LAK gives a sheet of PtZnO2 (P4/nmm) (3 layers) (remark: doubtful) a hole conductivity effective mass (directional harmonic mean) of 1.409 mₑ.
DFT (PBEsol) gives In5GaAs2P4 (P1) a hole conductivity effective mass (directional harmonic mean) of 0.079 mₑ, a G_Hill of 32.65 GPa, an aggregate Young's modulus Y (VRH) of 83.92 GPa, a highest Gamma-point phonon wavenumber of the calculated cell of 336.4 cm-1, an alloy formation enthalpy from the Cc parent compounds Ga3AsP2 and In3AsP2 of 8.419 meV atom⁻¹ and a VRH Poisson's ratio of 0.285.
DFT (PBEsol) gives BaPbSr2Hf4O12 (I4/mmm) (remark: doubtful) a hole conductivity effective mass (directional harmonic mean) of 1.387 mₑ.
r2SCAN meta-GGA predicts that Y4Hf3SnO14 (R-3m) has a hole conductivity effective mass (directional harmonic mean) of 1.116 mₑ.